Computed values

L12 FeCu3 in Pm-3m | r2SCAN meta-GGA (remark: not the ground state) | density of states within about 0.2 eV of the Fermi level 1.197 states/eV per atom | mean Fermi velocity 2.326 10⁵ m/s | spin polarisation near the Fermi level -73.83 % | largest spin moment on one atom 3.069 μB
magnesite (MgCO3) in R-3c | HSE06@PBE | theoretical band gap 7.19 eV
K3ScCl6 in #148, +1.6% strain applied along the [0001] axis | HSE06 hybrid DFT (remark: without LO-TO splitting) | top optical phonon 280 cm⁻¹
SrTaP2O8 in C2/m, -1% biaxial strain in the (001) plane | r2SCAN meta-GGA | lowest optical phonon at the zone centre (negative if imaginary) 29.06 cm⁻¹